DFT results

At the r²SCAN level, KAgCl2 (R-3m) (remark: without LO-TO splitting) shows a top zone-centre optical mode of 180 1/cm.
According to r²SCAN+rVV10, NbO2(ClO2) (Cc) (remark: without LO-TO splitting) has a top zone-centre optical mode of 939 1/cm.
At the r²SCAN level, rhombohedral perovskite HgTiO3 (R3c) (remark: without LO-TO splitting) shows a top zone-centre optical mode of 768 1/cm.
At the r²SCAN+D4 level, Lu2OSI2 (P21/m) (remark: without LO-TO splitting) shows a top zone-centre optical mode of 530 1/cm.
At the r²SCAN+rVV10 level, CaGeP2S6 (Pc) (remark: without LO-TO splitting) shows a top zone-centre optical mode of 627 1/cm.
At the r²SCAN level, gamma-MgH2 (Pbcn) (remark: without LO-TO splitting) shows a top zone-centre optical mode of 1500 1/cm.
According to r²SCAN, fergusonite LuNbO4 (C2/c) (remark: without LO-TO splitting) has a top zone-centre optical mode of 812 1/cm.
According to r²SCAN+rVV10, TlPb2BiTe4 (Cmmm) (remark: without LO-TO splitting) has a top zone-centre optical mode of 110 1/cm.